Relaxed structures from a DFT study of Sc on Si's site at the threading edge (a-type) dislocation in SiC (P63mc)

They can include metastable forms and reference structures, such as a clean host or a free molecule. Learned potentials proposed many of the starting structures, and made any amorphous part.

The defect in the dipole's cell (C240ScSi239, charge -3), relaxed in r2SCAN:
480
Lattice="13.9724 -16.1839 0.0157 16.7774 16.1839 -0.0009 0 0 10.0766" pbc="T T T"
Si 7.484 -5.983 0.006
Si 19.753 -5.718 0.013
Si 3.008 -3.279 0.006
Si 8.903 -3.331 0.01
Si 11.855 -3.194 0.01
Si 14.904 -3.134 0.013
Si 18.04 -3.04 0.021
Si 24.569 -3.041 0.014
Si 21.303 -2.875 0.02
Si 9.945 -0.52 0.006
Si 16.023 -0.373 0.011
Si 26.506 -0.403 0.014
Si 23.366 -0.29 0.04
Si 4.054 2.112 0.008
Si 7.652 2.103 0.021
Si 19.822 2.542 0.007
Si 22.563 2.515 0.018
Si 21.185 5.167 0.014
Si 19.653 7.706 0.005
Si 22.726 7.667 0.006
Si 16.812 13.04 0
Si 4.803 -0.778 0.077
Si 7.107 -0.803 0.111
Si 19.147 -0.257 0.149
C 16.828 2.407 1.85
C 14.854 -13.966 1.898
C 10.432 -11.252 1.889
C 13.499 -11.275 1.897
C 16.633 -11.309 1.906
C 8.996 -8.6 1.885
C 12.037 -8.606 1.893
C 15.116 -8.589 1.9
C 18.236 -8.555 1.905
C 21.332 -8.526 1.908
C 7.482 -6.016 1.878
C 10.499 -5.965 1.889
C 13.526 -5.905 1.897
C 16.613 -5.844 1.901
C 19.762 -5.702 1.913
C 22.892 -5.722 1.906
C 5.955 -3.481 1.851
C 8.899 -3.364 1.886
C 3.023 -3.273 1.888
C 11.843 -3.224 1.898
C 14.875 -3.165 1.904
C 17.998 -3.058 1.905
C 24.629 -3.075 1.907
C 21.38 -2.84 1.905
C 7.278 -0.759 1.939
C 4.67 -0.69 1.925
C 1.841 -0.497 1.874
C 10.014 -0.542 1.885
C 12.937 -0.452 1.888
C 15.906 -0.384 1.883
C 26.575 -0.414 1.9
C 29.609 -0.446 1.896
C 23.558 -0.313 1.898
C 4.114 2.095 1.894
C 7.507 2.061 1.903
C 10.77 2.221 1.891
C 13.867 2.305 1.878
C 25.514 2.31 1.88
C 28.527 2.25 1.891
C 19.76 2.519 1.851
C 22.597 2.467 1.877
C 5.821 4.822 1.891
C 8.975 4.895 1.898
C 12.098 4.982 1.888
C 15.154 5.04 1.879
C 24.192 5.017 1.882
C 18.166 5.085 1.878
C 21.184 5.113 1.883
C 22.722 7.637 1.88
C 10.466 7.686 1.891
C 13.563 7.701 1.886
C 16.615 7.708 1.883
C 19.653 7.679 1.881
C 21.2 10.206 1.876
C 18.18 10.321 1.884
C 12.058 10.389 1.887
C 15.142 10.372 1.885
C 16.823 13.026 1.887
C 13.774 13.059 1.888
C 18.847 -0.156 1.971
Si 13.216 -14.862 2.525
Si 11.921 -12.164 2.524
Si 15.022 -12.182 2.521
Si 10.499 -9.496 2.524
Si 13.567 -9.493 2.525
Si 16.675 -9.484 2.524
Si 19.792 -9.494 2.524
Si 8.999 -6.867 2.525
Si 5.946 -6.835 2.524
Si 12.03 -6.837 2.525
Si 15.097 -6.781 2.527
Si 18.218 -6.687 2.528
Si 21.323 -6.646 2.529
Si 4.448 -4.262 2.516
Si 7.453 -4.302 2.517
Si 10.419 -4.212 2.523
Si 13.412 -4.113 2.528
Si 16.511 -4.023 2.538
Si 26.135 -4.004 2.533
Si 22.944 -3.859 2.541
Si 19.719 -3.775 2.542
Si 5.968 -1.782 2.512
Si 8.716 -1.616 2.522
Si 3.189 -1.512 2.533
Si 11.557 -1.434 2.523
Si 14.534 -1.366 2.53
Si 24.944 -1.298 2.537
Si 28.02 -1.348 2.53
Si 5.73 0.963 2.467
Si 9.292 1.186 2.504
Si 2.377 1.253 2.503
Si 12.44 1.323 2.513
Si 15.47 1.387 2.514
Si 23.949 1.448 2.521
Si 26.932 1.353 2.526
Si 18.369 1.543 2.514
Si 4.215 3.917 2.498
Si 7.423 3.902 2.498
Si 10.594 4.025 2.508
Si 13.683 4.088 2.511
Si 16.697 4.146 2.515
Si 25.648 4.067 2.521
Si 19.693 4.22 2.528
Si 22.65 4.179 2.531
Si 8.927 6.737 2.513
Si 24.229 6.744 2.523
Si 12.032 6.784 2.514
Si 15.1 6.803 2.516
Si 18.133 6.814 2.521
Si 21.181 6.818 2.527
Si 19.665 9.397 2.523
Si 10.47 9.516 2.515
Si 13.585 9.483 2.516
Si 16.641 9.458 2.52
Si 15.259 12.142 2.518
Si 18.268 12.068 2.521
Si 17.07 14.801 2.515
Si 17.571 -1.255 2.554
Si 21.812 -0.915 2.594
Si 21.141 1.49 2.573
C 5.955 -1.867 4.329
C 13.261 -14.866 4.425
C 11.942 -12.172 4.42
C 15.038 -12.187 4.422
C 10.507 -9.506 4.416
C 13.572 -9.504 4.421
C 16.678 -9.491 4.427
C 19.793 -9.514 4.433
C 9.002 -6.877 4.408
C 12.026 -6.851 4.417
C 5.946 -6.835 4.405
C 15.085 -6.8 4.427
C 18.218 -6.708 4.435
C 21.327 -6.672 4.437
C 4.444 -4.285 4.389
C 7.455 -4.329 4.394
C 10.414 -4.239 4.407
C 13.385 -4.132 4.422
C 16.479 -4.065 4.439
C 26.167 -4.012 4.434
C 22.992 -3.946 4.448
C 19.729 -3.801 4.447
C 8.748 -1.695 4.402
C 3.232 -1.532 4.408
C 11.52 -1.461 4.418
C 14.493 -1.38 4.424
C 28.061 -1.357 4.426
C 17.494 -1.332 4.388
C 24.966 -1.302 4.429
C 21.838 -1.193 4.429
C 5.656 1.049 4.413
C 9.257 1.18 4.421
C 2.41 1.257 4.415
C 12.376 1.313 4.417
C 26.972 1.346 4.421
C 15.402 1.375 4.41
C 23.963 1.42 4.41
C 18.295 1.646 4.356
C 21.077 1.634 4.403
C 4.216 3.925 4.409
C 7.412 3.873 4.413
C 10.575 4.012 4.413
C 13.655 4.078 4.411
C 25.663 4.055 4.415
C 16.657 4.17 4.409
C 22.664 4.197 4.408
C 19.664 4.303 4.404
C 8.921 6.718 4.416
C 24.236 6.749 4.409
C 12.029 6.771 4.414
C 15.088 6.809 4.41
C 18.118 6.839 4.404
C 21.183 6.837 4.404
C 19.664 9.397 4.401
C 10.487 9.485 4.42
C 13.594 9.48 4.414
C 16.645 9.464 4.407
C 15.286 12.137 4.411
C 18.287 12.063 4.402
C 17.117 14.787 4.412
Sc 19.517 -0.214 4.647
Si 14.875 -13.972 5.045
Si 10.433 -11.269 5.044
Si 13.507 -11.285 5.042
Si 16.637 -11.311 5.038
Si 8.995 -8.612 5.044
Si 12.038 -8.617 5.044
Si 15.116 -8.593 5.043
Si 18.238 -8.558 5.043
Si 21.333 -8.531 5.044
Si 7.48 -6.035 5.044
Si 10.496 -5.982 5.044
Si 13.52 -5.911 5.044
Si 16.607 -5.848 5.048
Si 22.912 -5.751 5.048
Si 19.76 -5.694 5.042
Si 5.953 -3.525 5.047
Si 8.895 -3.42 5.049
Si 3.047 -3.288 5.035
Si 11.824 -3.237 5.042
Si 14.858 -3.158 5.039
Si 24.644 -3.069 5.049
Si 4.788 -0.704 5
Si 12.914 -0.47 5.044
Si 15.976 -0.415 5.025
Si 26.582 -0.426 5.045
Si 23.437 -0.344 5.022
Si 7.508 2.021 5.037
Si 4.11 2.111 5.019
Si 10.758 2.211 5.036
Si 28.542 2.235 5.045
Si 13.856 2.276 5.035
Si 25.497 2.278 5.045
Si 16.825 2.382 5.032
Si 22.542 2.424 5.024
Si 19.69 2.551 5.024
Si 5.822 4.813 5.028
Si 8.972 4.874 5.025
Si 12.096 4.963 5.03
Si 15.144 5.029 5.035
Si 24.187 5.002 5.042
Si 18.142 5.092 5.036
Si 21.176 5.102 5.034
Si 22.719 7.626 5.042
Si 10.472 7.668 5.031
Si 13.564 7.694 5.034
Si 16.611 7.706 5.036
Si 19.649 7.668 5.038
Si 21.197 10.191 5.041
Si 18.187 10.314 5.036
Si 12.068 10.386 5.035
Si 15.152 10.369 5.036
Si 16.851 13.018 5.036
Si 13.799 13.058 5.034
Si 17.958 -3.001 5.051
Si 21.452 -2.894 5.051
Si 7.265 -1.017 5.096
Si 9.963 -0.561 5.063
Si 1.913 -0.506 5.056
Si 29.652 -0.456 5.052
C 14.867 -13.967 6.939
C 13.504 -11.272 6.933
C 16.629 -11.305 6.934
C 10.439 -11.25 6.93
C 9.005 -8.583 6.925
C 12.039 -8.598 6.931
C 15.115 -8.588 6.937
C 18.235 -8.57 6.943
C 21.333 -8.539 6.944
C 7.485 -6.002 6.919
C 10.494 -5.947 6.927
C 13.52 -5.897 6.935
C 16.611 -5.852 6.946
C 19.754 -5.728 6.945
C 5.953 -3.502 6.909
C 3.041 -3.284 6.905
C 8.869 -3.35 6.916
C 11.814 -3.216 6.928
C 14.858 -3.162 6.935
C 24.608 -3.061 6.949
C 5.13 -0.786 6.875
C 6.77 -0.809 6.889
C 2.037 -0.51 6.938
C 9.803 -0.545 6.94
C 12.867 -0.461 6.932
C 29.682 -0.451 6.94
C 15.911 -0.413 6.924
C 26.604 -0.419 6.936
C 18.948 -0.348 6.931
C 23.551 -0.336 6.915
C 4.109 2.115 6.923
C 7.585 2.093 6.934
C 10.792 2.233 6.932
C 28.543 2.246 6.934
C 13.871 2.295 6.925
C 25.518 2.3 6.93
C 16.864 2.352 6.925
C 22.624 2.534 6.898
C 19.737 2.567 6.911
C 5.831 4.802 6.929
C 8.993 4.906 6.921
C 12.107 4.988 6.923
C 15.161 5.033 6.923
C 24.206 5.048 6.922
C 18.156 5.111 6.918
C 21.182 5.163 6.906
C 10.47 7.687 6.928
C 13.566 7.706 6.926
C 16.613 7.723 6.921
C 19.648 7.702 6.915
C 22.725 7.663 6.919
C 21.198 10.217 6.915
C 18.183 10.333 6.917
C 12.057 10.399 6.93
C 15.148 10.384 6.924
C 16.85 13.031 6.92
C 13.784 13.067 6.925
C 22.885 -5.732 6.952
C 17.99 -3.073 6.956
C 21.33 -2.873 6.964
Si 4.578 -2.496 7.546
Si 17.364 0.547 7.529
Si 13.353 -13.05 7.565
Si 16.522 -13.108 7.566
Si 11.986 -10.371 7.564
Si 15.081 -10.387 7.563
Si 18.23 -10.42 7.564
Si 8.957 -10.323 7.565
Si 7.487 -7.721 7.565
Si 10.52 -7.706 7.565
Si 13.567 -7.687 7.564
Si 16.661 -7.661 7.566
Si 19.778 -7.589 7.564
Si 22.878 -7.573 7.569
Si 5.956 -5.188 7.564
Si 8.963 -5.097 7.568
Si 11.969 -5.001 7.563
Si 15.026 -4.954 7.563
Si 18.131 -4.867 7.564
Si 24.489 -4.855 7.568
Si 21.315 -4.744 7.57
Si 7.342 -2.546 7.57
Si 10.249 -2.327 7.564
Si 13.264 -2.249 7.56
Si 16.337 -2.185 7.562
Si 26.252 -2.189 7.567
Si 23.069 -2.074 7.573
Si 19.484 -2.019 7.58
Si 3.756 0.341 7.565
Si 8.09 0.338 7.584
Si 0.56 0.445 7.558
Si 11.242 0.454 7.566
Si 14.317 0.51 7.554
Si 25.146 0.532 7.561
Si 28.204 0.477 7.567
Si 22.31 0.837 7.556
Si 20.09 0.857 7.569
Si 5.843 2.933 7.566
Si 9.131 3.097 7.555
Si 12.288 3.192 7.554
Si 15.334 3.242 7.554
Si 27.064 3.167 7.564
Si 24.113 3.309 7.56
Si 18.251 3.365 7.561
Si 21.184 3.455 7.555
Si 7.39 5.787 7.55
Si 10.524 5.867 7.551
Si 13.619 5.915 7.554
Si 22.709 5.941 7.564
Si 16.645 5.962 7.558
Si 19.658 5.975 7.56
Si 21.188 8.499 7.56
Si 12.022 8.601 7.554
Si 15.1 8.609 7.556
Si 18.143 8.583 7.557
Si 19.728 11.152 7.557
Si 13.634 11.288 7.554
Si 16.704 11.259 7.555
Si 18.423 13.899 7.555
Si 15.38 13.959 7.553
C 8.952 -10.313 9.448
C 7.491 -7.701 9.445
C 5.96 -5.155 9.436
C 4.521 -2.482 9.429
C 7.396 -2.505 9.437
C 3.569 0.368 9.433
C 8.277 0.378 9.441
C 11.334 0.48 9.448
C 14.378 0.538 9.445
C 17.442 0.611 9.446
C 27.041 3.185 9.45
C 15.358 3.277 9.435
C 24.096 3.318 9.435
C 18.298 3.383 9.429
C 21.205 3.513 9.421
C 13.626 5.932 9.449
C 16.657 5.975 9.444
C 19.665 6.002 9.44
C 22.719 5.967 9.441
C 21.195 8.518 9.442
C 15.098 8.619 9.449
C 18.141 8.596 9.445
C 19.715 11.161 9.447
C 16.69 11.27 9.45
C 18.376 13.912 9.446
C 15.339 13.967 9.449
C 14.441 -15.725 9.458
C 16.496 -13.099 9.47
C 13.324 -13.038 9.46
C 11.978 -10.36 9.457
C 15.073 -10.381 9.465
C 18.229 -10.427 9.471
C 10.522 -7.696 9.454
C 13.568 -7.678 9.462
C 16.664 -7.663 9.468
C 19.775 -7.592 9.472
C 22.877 -7.573 9.473
C 8.978 -5.078 9.451
C 11.981 -4.986 9.459
C 15.039 -4.948 9.464
C 18.144 -4.874 9.468
C 24.479 -4.853 9.47
C 21.313 -4.762 9.479
C 10.293 -2.303 9.454
C 13.304 -2.235 9.459
C 16.38 -2.179 9.468
C 26.216 -2.184 9.468
C 19.573 -2.067 9.516
C 23.034 -2.08 9.478
C 28.138 0.49 9.459
C 25.05 0.553 9.455
C 22.048 0.841 9.456
C 20.415 0.868 9.471
C 5.843 2.89 9.464
C 9.154 3.115 9.462
C 12.314 3.215 9.451
C 7.388 5.784 9.458
C 10.529 5.879 9.456
C 12.019 8.609 9.453
C 13.62 11.295 9.451
Si 14.818 -13.961 10.084
Si 13.484 -11.264 10.083
Si 16.615 -11.298 10.085
Si 10.417 -11.242 10.082
Si 8.996 -8.58 10.083
Si 12.036 -8.589 10.082
Si 15.114 -8.575 10.083
Si 18.236 -8.558 10.083
Si 21.332 -8.525 10.085
Si 10.504 -5.939 10.083
Si 13.536 -5.88 10.083
Si 16.627 -5.826 10.083
Si 22.875 -5.715 10.086
Si 5.953 -3.44 10.065
Si 1.907 -0.499 10.068
Si 12.964 -0.439 10.082
Si 29.599 -0.442 10.087
Si 10.854 2.246 10.076
Si 13.94 2.308 10.07
Si 25.463 2.31 10.078
Si 28.491 2.254 10.082
Si 16.934 2.364 10.062
Si 5.831 4.805 10.068
Si 9.009 4.921 10.074
Si 12.13 4.999 10.072
Si 15.187 5.036 10.071
Si 24.182 5.038 10.083
Si 18.187 5.097 10.081
Si 10.473 7.699 10.071
Si 13.57 7.712 10.072
Si 16.62 7.717 10.077
Si 21.201 10.233 10.08
Si 18.173 10.332 10.078
Si 12.042 10.411 10.071
Si 15.135 10.388 10.075
Si 13.745 13.078 10.075

The defect in the dipole's cell (C240ScSi239, net moment 1 μB), relaxed in r2SCAN:
480
Lattice="13.9724 -16.1839 0.0157 16.7774 16.1839 -0.0009 0 0 10.0766" pbc="T T T"
Si 19.748 -5.762 0.016
Si 22.878 -5.744 0.015
Si 3.004 -3.271 0.006
Si 8.901 -3.33 0.009
Si 11.85 -3.199 0.008
Si 18.032 -3.06 0.012
Si 24.559 -3.044 0.021
Si 21.304 -2.949 0.03
Si 9.945 -0.524 0.007
Si 12.959 -0.448 0.007
Si 16.016 -0.394 0.012
Si 26.501 -0.398 0.018
Si 4.051 2.106 0.011
Si 7.652 2.097 0.023
Si 10.853 2.241 0.003
Si 9.012 4.91 0.002
Si 16.805 13.046 0.001
Si 13.736 13.082 -0.001
Si 4.804 -0.775 0.077
Si 7.109 -0.802 0.111
Si 19.146 -0.261 0.07
Si 23.361 -0.273 0.059
C 5.955 -3.474 1.849
C 19.716 2.61 1.836
C 22.648 2.557 1.84
C 14.849 -13.968 1.899
C 13.501 -11.274 1.897
C 16.63 -11.319 1.907
C 10.441 -11.238 1.887
C 9.007 -8.582 1.882
C 12.043 -8.601 1.892
C 15.117 -8.593 1.9
C 18.228 -8.583 1.907
C 21.332 -8.551 1.91
C 7.484 -6.007 1.876
C 10.505 -5.958 1.887
C 13.529 -5.905 1.896
C 16.613 -5.854 1.901
C 19.734 -5.774 1.915
C 22.893 -5.763 1.911
C 8.904 -3.362 1.885
C 3.018 -3.267 1.887
C 11.85 -3.223 1.896
C 14.88 -3.17 1.899
C 18.008 -3.072 1.907
C 21.304 -3.07 1.897
C 24.584 -3.062 1.912
C 7.29 -0.757 1.938
C 4.673 -0.686 1.926
C 1.835 -0.495 1.875
C 10.031 -0.544 1.886
C 12.969 -0.458 1.892
C 15.98 -0.401 1.898
C 26.54 -0.407 1.903
C 29.593 -0.443 1.898
C 19.012 -0.173 1.923
C 23.49 -0.213 1.904
C 4.111 2.092 1.896
C 7.513 2.057 1.904
C 10.783 2.213 1.895
C 13.889 2.295 1.886
C 25.515 2.338 1.881
C 28.524 2.256 1.89
C 16.873 2.385 1.87
C 5.822 4.809 1.894
C 8.981 4.883 1.902
C 12.107 4.973 1.892
C 15.162 5.033 1.883
C 18.147 5.12 1.87
C 21.184 5.148 1.879
C 24.219 5.057 1.872
C 10.47 7.67 1.894
C 13.561 7.7 1.888
C 16.606 7.722 1.882
C 19.648 7.697 1.878
C 22.726 7.655 1.877
C 21.197 10.216 1.874
C 18.172 10.331 1.883
C 12.047 10.394 1.89
C 15.132 10.38 1.885
C 16.812 13.031 1.887
C 13.753 13.065 1.889
Si 13.214 -14.86 2.525
Si 11.927 -12.159 2.523
Si 15.021 -12.187 2.523
Si 10.507 -9.484 2.524
Si 13.567 -9.495 2.525
Si 16.669 -9.503 2.526
Si 19.789 -9.517 2.526
Si 9.003 -6.852 2.523
Si 5.947 -6.814 2.522
Si 12.03 -6.836 2.524
Si 15.091 -6.791 2.526
Si 18.204 -6.737 2.528
Si 21.32 -6.689 2.529
Si 7.452 -4.293 2.516
Si 4.446 -4.25 2.515
Si 10.419 -4.209 2.522
Si 13.407 -4.121 2.525
Si 16.503 -4.044 2.526
Si 26.113 -3.992 2.534
Si 19.717 -3.903 2.531
Si 22.907 -3.909 2.533
Si 5.973 -1.776 2.511
Si 8.723 -1.617 2.522
Si 3.188 -1.506 2.533
Si 11.568 -1.438 2.52
Si 14.556 -1.382 2.514
Si 17.669 -1.269 2.5
Si 24.868 -1.265 2.528
Si 27.998 -1.342 2.529
Sc 21.33 -0.922 2.529
Si 5.723 0.967 2.469
Si 9.29 1.178 2.505
Si 2.373 1.252 2.505
Si 12.444 1.318 2.513
Si 15.482 1.382 2.508
Si 26.932 1.363 2.522
Si 18.423 1.505 2.488
Si 23.964 1.467 2.516
Si 4.213 3.908 2.501
Si 7.424 3.892 2.501
Si 10.597 4.018 2.511
Si 13.685 4.087 2.514
Si 25.668 4.088 2.52
Si 16.702 4.153 2.51
Si 19.668 4.32 2.521
Si 22.689 4.279 2.526
Si 8.93 6.72 2.516
Si 12.034 6.778 2.517
Si 15.099 6.811 2.517
Si 24.244 6.783 2.521
Si 18.123 6.852 2.519
Si 21.182 6.861 2.522
Si 19.661 9.42 2.521
Si 10.471 9.498 2.516
Si 13.578 9.49 2.517
Si 16.633 9.476 2.519
Si 18.261 12.08 2.521
Si 15.246 12.151 2.518
Si 17.061 14.805 2.516
Si 21.17 1.988 2.632
C 5.954 -1.865 4.327
C 21.159 1.671 4.344
C 13.263 -14.866 4.425
C 11.946 -12.168 4.419
C 15.038 -12.19 4.423
C 10.509 -9.497 4.414
C 13.573 -9.502 4.421
C 16.675 -9.502 4.429
C 19.791 -9.526 4.435
C 9.002 -6.867 4.406
C 5.942 -6.828 4.402
C 12.027 -6.849 4.416
C 15.086 -6.798 4.426
C 18.208 -6.729 4.436
C 21.322 -6.692 4.439
C 4.44 -4.279 4.387
C 7.453 -4.325 4.391
C 10.414 -4.236 4.405
C 13.386 -4.137 4.42
C 16.483 -4.054 4.432
C 26.153 -4.011 4.436
C 19.717 -3.851 4.45
C 22.966 -3.936 4.449
C 8.748 -1.694 4.402
C 3.231 -1.529 4.407
C 11.523 -1.467 4.415
C 14.496 -1.408 4.413
C 28.057 -1.357 4.424
C 17.578 -1.324 4.398
C 24.969 -1.306 4.423
C 5.665 1.05 4.416
C 9.264 1.177 4.423
C 2.411 1.256 4.416
C 12.389 1.307 4.419
C 15.417 1.373 4.414
C 23.997 1.433 4.41
C 26.982 1.351 4.417
C 18.326 1.55 4.4
C 4.216 3.919 4.411
C 7.415 3.866 4.415
C 10.582 4.006 4.416
C 13.664 4.073 4.415
C 16.682 4.15 4.408
C 25.672 4.071 4.414
C 22.68 4.223 4.403
C 19.667 4.265 4.4
C 8.923 6.707 4.419
C 12.03 6.767 4.417
C 15.095 6.8 4.412
C 18.122 6.833 4.402
C 21.178 6.839 4.399
C 24.24 6.767 4.405
C 19.66 9.404 4.399
C 10.479 9.485 4.422
C 13.59 9.477 4.415
C 16.642 9.464 4.407
C 15.277 12.138 4.411
C 18.282 12.068 4.401
C 17.113 14.788 4.411
C 21.913 -1.233 4.54
Si 14.878 -13.974 5.047
Si 10.448 -11.257 5.044
Si 13.513 -11.284 5.043
Si 16.636 -11.321 5.04
Si 9.004 -8.597 5.043
Si 12.043 -8.614 5.044
Si 15.117 -8.6 5.044
Si 18.233 -8.582 5.047
Si 21.331 -8.554 5.048
Si 7.479 -6.028 5.042
Si 10.497 -5.977 5.044
Si 13.518 -5.919 5.044
Si 16.605 -5.863 5.047
Si 19.753 -5.748 5.048
Si 5.95 -3.52 5.046
Si 8.893 -3.418 5.048
Si 3.043 -3.282 5.035
Si 11.82 -3.242 5.043
Si 14.849 -3.187 5.044
Si 4.786 -0.704 5.002
Si 12.892 -0.471 5.048
Si 26.595 -0.42 5.043
Si 23.509 -0.331 5.039
Si 7.5 2.016 5.039
Si 4.109 2.107 5.023
Si 10.752 2.209 5.039
Si 28.555 2.241 5.046
Si 13.839 2.285 5.043
Si 25.535 2.297 5.046
Si 19.739 2.526 5.039
Si 22.634 2.464 5.033
Si 5.82 4.801 5.031
Si 8.97 4.864 5.028
Si 12.092 4.964 5.035
Si 15.144 5.028 5.038
Si 24.213 5.031 5.044
Si 18.15 5.1 5.042
Si 21.184 5.117 5.033
Si 22.721 7.64 5.04
Si 10.467 7.663 5.034
Si 13.561 7.693 5.037
Si 16.61 7.712 5.038
Si 19.649 7.684 5.038
Si 21.195 10.202 5.04
Si 18.183 10.323 5.036
Si 12.062 10.385 5.037
Si 15.146 10.372 5.037
Si 16.845 13.022 5.036
Si 13.792 13.059 5.034
Si 22.9 -5.763 5.051
Si 17.995 -3.092 5.052
Si 24.636 -3.072 5.05
Si 21.416 -2.945 5.097
Si 7.261 -1.014 5.095
Si 9.957 -0.561 5.064
Si 1.911 -0.505 5.057
Si 29.652 -0.453 5.053
Si 15.858 -0.388 5.051
Si 18.641 -0.09 5.123
Si 16.803 2.401 5.052
C 14.868 -13.968 6.941
C 13.507 -11.271 6.933
C 16.629 -11.312 6.936
C 10.445 -11.242 6.929
C 9.008 -8.574 6.922
C 12.042 -8.594 6.93
C 15.116 -8.59 6.937
C 18.233 -8.585 6.945
C 21.333 -8.555 6.947
C 7.484 -5.996 6.916
C 10.495 -5.944 6.925
C 13.521 -5.898 6.934
C 16.611 -5.855 6.944
C 19.745 -5.757 6.948
C 5.951 -3.498 6.907
C 3.037 -3.28 6.904
C 8.869 -3.348 6.914
C 11.814 -3.218 6.927
C 14.859 -3.167 6.934
C 17.999 -3.079 6.948
C 5.13 -0.785 6.875
C 6.769 -0.808 6.889
C 2.035 -0.51 6.938
C 9.805 -0.548 6.941
C 12.868 -0.466 6.933
C 29.679 -0.45 6.94
C 15.907 -0.412 6.931
C 26.604 -0.416 6.934
C 18.944 -0.315 6.901
C 23.567 -0.325 6.929
C 4.109 2.111 6.926
C 7.587 2.088 6.936
C 10.798 2.228 6.935
C 28.547 2.25 6.934
C 13.878 2.293 6.933
C 25.529 2.311 6.929
C 16.868 2.366 6.931
C 22.636 2.548 6.894
C 19.75 2.571 6.898
C 5.832 4.792 6.932
C 8.997 4.898 6.924
C 12.111 4.984 6.927
C 15.166 5.033 6.925
C 18.161 5.117 6.917
C 24.212 5.063 6.919
C 21.184 5.176 6.899
C 10.47 7.68 6.93
C 13.566 7.705 6.927
C 16.613 7.727 6.92
C 19.646 7.711 6.913
C 22.725 7.673 6.915
C 21.195 10.224 6.912
C 18.179 10.339 6.916
C 12.049 10.399 6.932
C 15.142 10.386 6.924
C 16.843 13.033 6.919
C 13.773 13.068 6.925
C 22.877 -5.741 6.952
C 24.589 -3.06 6.951
C 21.295 -2.897 6.993
Si 4.576 -2.493 7.546
Si 21.203 3.482 7.544
Si 16.522 -13.114 7.569
Si 13.359 -13.049 7.567
Si 11.995 -10.366 7.564
Si 15.084 -10.393 7.565
Si 18.228 -10.438 7.567
Si 8.972 -10.308 7.563
Si 7.491 -7.71 7.562
Si 10.525 -7.699 7.564
Si 13.569 -7.691 7.564
Si 16.661 -7.677 7.567
Si 19.774 -7.622 7.568
Si 22.875 -7.591 7.572
Si 5.955 -5.181 7.563
Si 8.962 -5.093 7.567
Si 11.968 -5.004 7.563
Si 15.023 -4.969 7.565
Si 18.132 -4.899 7.568
Si 24.481 -4.861 7.572
Si 21.303 -4.794 7.579
Si 7.339 -2.544 7.569
Si 10.244 -2.329 7.564
Si 13.255 -2.258 7.563
Si 16.329 -2.208 7.566
Si 26.248 -2.187 7.57
Si 19.515 -2.095 7.572
Si 23.068 -2.074 7.587
Si 3.754 0.339 7.566
Si 8.086 0.336 7.586
Si 0.559 0.445 7.559
Si 11.23 0.452 7.57
Si 14.286 0.515 7.571
Si 25.17 0.546 7.571
Si 28.21 0.481 7.569
Si 17.279 0.607 7.585
Si 22.345 0.849 7.555
Si 20.126 0.889 7.556
Si 5.84 2.924 7.569
Si 9.127 3.091 7.558
Si 12.279 3.194 7.561
Si 27.081 3.178 7.565
Si 15.319 3.261 7.567
Si 24.14 3.33 7.555
Si 18.258 3.388 7.557
Si 7.389 5.77 7.554
Si 10.521 5.862 7.555
Si 13.614 5.921 7.558
Si 16.642 5.977 7.558
Si 19.661 5.997 7.558
Si 22.72 5.961 7.559
Si 21.189 8.514 7.559
Si 12.018 8.601 7.557
Si 15.095 8.617 7.557
Si 18.14 8.597 7.556
Si 19.725 11.161 7.556
Si 13.628 11.29 7.556
Si 16.699 11.266 7.555
Si 18.419 13.902 7.555
Si 15.375 13.962 7.554
C 8.962 -10.3 9.444
C 7.494 -7.693 9.442
C 5.96 -5.151 9.434
C 8.98 -5.075 9.449
C 4.519 -2.479 9.428
C 7.397 -2.503 9.435
C 3.566 0.367 9.434
C 8.285 0.374 9.442
C 20.405 0.89 9.444
C 22.047 0.869 9.445
C 27.046 3.194 9.45
C 15.367 3.273 9.448
C 24.109 3.339 9.425
C 18.296 3.392 9.422
C 21.203 3.537 9.41
C 16.654 5.982 9.442
C 19.664 6.016 9.437
C 22.723 5.981 9.437
C 21.194 8.526 9.44
C 15.093 8.623 9.449
C 18.137 8.604 9.444
C 19.711 11.166 9.445
C 16.683 11.275 9.449
C 18.37 13.913 9.446
C 15.327 13.97 9.449
C 14.435 -15.725 9.459
C 16.494 -13.105 9.472
C 13.324 -13.037 9.461
C 11.983 -10.355 9.456
C 15.075 -10.384 9.466
C 18.229 -10.44 9.473
C 10.527 -7.689 9.451
C 13.572 -7.678 9.461
C 16.666 -7.669 9.468
C 19.773 -7.616 9.474
C 22.876 -7.591 9.475
C 11.985 -4.985 9.458
C 15.041 -4.953 9.463
C 18.145 -4.883 9.471
C 24.467 -4.856 9.473
C 21.305 -4.805 9.471
C 10.296 -2.304 9.453
C 13.307 -2.239 9.459
C 16.379 -2.186 9.465
C 26.2 -2.18 9.471
C 19.56 -2.063 9.489
C 23.01 -2.076 9.497
C 11.344 0.474 9.451
C 14.389 0.53 9.458
C 28.129 0.494 9.461
C 17.443 0.606 9.454
C 25.045 0.567 9.456
C 5.846 2.881 9.467
C 9.162 3.106 9.465
C 12.323 3.208 9.457
C 7.391 5.769 9.461
C 10.534 5.87 9.459
C 13.629 5.93 9.452
C 12.017 8.607 9.455
C 13.61 11.297 9.452
Si 19.821 2.575 10.05
Si 14.817 -13.963 10.086
Si 13.488 -11.264 10.084
Si 16.613 -11.308 10.087
Si 10.428 -11.232 10.081
Si 9.003 -8.565 10.08
Si 12.039 -8.587 10.082
Si 15.114 -8.583 10.084
Si 18.232 -8.582 10.086
Si 21.333 -8.549 10.088
Si 7.485 -5.973 10.081
Si 10.505 -5.935 10.082
Si 13.533 -5.887 10.082
Si 16.622 -5.844 10.084
Si 5.951 -3.434 10.064
Si 14.894 -3.151 10.083
Si 1.902 -0.498 10.069
Si 29.593 -0.439 10.089
Si 13.936 2.308 10.077
Si 25.477 2.324 10.079
Si 28.496 2.258 10.082
Si 16.934 2.379 10.07
Si 22.581 2.552 10.053
Si 5.832 4.79 10.071
Si 12.131 4.996 10.076
Si 15.186 5.047 10.075
Si 18.183 5.124 10.069
Si 24.198 5.064 10.072
Si 21.19 5.2 10.08
Si 10.475 7.688 10.075
Si 13.568 7.717 10.075
Si 16.615 7.734 10.075
Si 19.65 7.728 10.078
Si 22.73 7.687 10.078
Si 21.199 10.246 10.078
Si 18.168 10.345 10.077
Si 12.038 10.411 10.074
Si 15.129 10.396 10.075
